DFT results

Crystal, Space group, Functional, Remark, Result
KGdAg4, F-43m, DFT (r2SCAN), -, largest atomic moment 7.40 μB; magnetisation 0.00 T; size of the spin polarisation at Fermi level 0.0 %; lead of parallel spins over the best other order -13 meV per magnetic atom
CsRbScF5, Pmmm, DFT (r2SCAN), -, formation energy -3.67 eV per atom
FeScO3, Pm-3m, r2SCAN+U, -, volume 10.9 Å³ per atom
LaGa2, P6/mmm, linear response in r2SCAN, -, electron-phonon coupling λ in r2SCAN 0.71
ScOCl, Pmmn, hybrid DFT (HSE06), -, theoretical band gap 5.99 eV
RbBi2F7, P1, DFT (r2SCAN), -, volume 17.8 Å³ per atom
NpCoB4, Pbam, DFT (r2SCAN), -, formation energy -0.53 eV per atom
CrOBr, Pmmn, r2SCAN+U, the magnetic order is undecided, net magnetic moment 1.00 μB per atom
SrGe3As2O12, P-3, hybrid DFT (HSE06), -, net magnetic moment 0.00 μB per atom
Y2Au2In, P4/mbm, DFT-PBE, -, formation energy -0.84 eV per atom
GdPd8Bi, P4/m, DFT (r2SCAN), the magnetic order is undecided, largest atomic moment 7.01 μB; magnetisation 0.49 T; size of the spin polarisation at Fermi level 0.0 %; lead of parallel spins over the best other order 1 meV per magnetic atom
U2Mo, P6/mmm, DFT-PBE, -, density 17.18 g/cm³; energy above competing phases 43 meV/atom; cohesive energy 6.24 eV/atom; states at Fermi level 1.61 per eV per atom